DFT results

NbW(010) surface in Cmmm, 6.8 Å film
functional: PBE
workfunction: 4.67 eV

GeO8Si3 in C2, Al_Si center (site 1 of 2), 1 in 12
functional: r2SCAN
net magnetic moment of the simulation cell (spin only): 1 μ_B
largest local magnetic moment (spin contribution): 0.174 μ_B

GeSi5(100) surface in Imm2, 3.9 Å film, hydrogen-capped
functional: LAK
remark: doubtful: it includes the strain energy of another functional's geometry
excess energy per unit surface area vs. the bulk and free H2 molecules: 0.060 J/m²

alpha-RbAlF4 in P4/mbm
functional: PBE
lattice constant a: 5.215 Å
unit-cell parameter c: 6.415 Å
lab value: a = 5.125, c = 6.283 Å (TlAlF4-related)

C2SiSn in P3m1, Sn_Si (q = 0) center (site 3 of 3), 36-atom cell, from the pure elements
functional: PBE
remark: doubtful: it includes the strain energy of another functional's geometry
E_f: 1.86 eV

CoIrSi2(001) surface in P21, 4.6 Å film
functional: PBE
workfunction: 4.71 eV

Cu3Pt in Pm-3m
functional: LDA
near-Fermi-level density of states (DOS, window half-width ≈ 0.4 eV): 0.413 states/eV per atom
alloy formation energy referenced to the Fm-3m phases of platinum and copper: -123.4 meV atom⁻¹

Zn2BiNbN4 in Pm, Pb substituting for Bi, under -0.75% of biaxial strain in the (010) plane (on the ordered crystal's own axes), 1 in 4
functional: PBEsol
substitution energy E_sub: 0.52 eV